First-principles data

Q: What does r2SCAN with semicore states give for an O atom (bonded to 2 Ga and 1 Zn at 1.85 to 1.99 Å) in amorphous ternary oxide containing gallium and zinc in a mole ratio of 2 to 1 (sample 8, generated by quenching, no defect introduced) (remark: such values missed their lab check; a learned potential made the glass; the sign means little, as η is near 1)?
A: The quadrupole coupling C_Q of ¹⁷O is -5.84 MHz.

Task: estimate the LAK on r2SCAN geometries result for an O atom (bonded to 2 In and 1 Zn; to 2 In and 2 Zn without the defect; 1.97 Å from the defect) at an O vacancy (charge +2; the missing O was bonded to 3 In and 1 Zn; nearest metals Zn at 2.1 Å, In at 2.4 Å, In at 2.5 Å, In at 2.6 Å and In at 3.1 Å) in amorphous ternary oxide containing indium and zinc in a mole ratio of 5 to 1 (remark: such values missed their lab check; a learned potential made the glass).
Answer: quadrupole coupling C_Q of ¹⁷O 3.64 MHz